First-principles data

compound; symmetry; system; theory; remark; result
GaB4P5; R3m; -0.5% biaxial strain in the (0001) plane; MS0; -; computed bandgap 0.0 eV
monoclinic AuInSb4Sn4; P2; -; r2SCAN; doubtful: this method may have relaxed the cell to another structure than the given one; volume per atom 28 Å³ per atom
Os2B3; P63/mmc; -; RPA@r²SCAN; -; ΔHf -0.2 eV atom⁻¹
monoclinic BaGa2MgSb4Sr; Cm; -; PBEsol; doubtful; near-Fermi-level density of states (DOS, window half-width ≈ 0.2 eV) 0.197 states/eV per atom